First-principles data

Crystal & System & Method & Remark & ⁶⁷Zn NQCC (C_Q) [MHz] \\
\hline
amorphous Ga-Zn oxide (Ga:Zn = 1:1) & Zn atom (bonded to 4 O at 1.96 to 2.12 Å), defect-free, quenched sample 8 & r²SCAN with semicore states & such values missed their lab check; a learned potential made the glass & -18.4 \\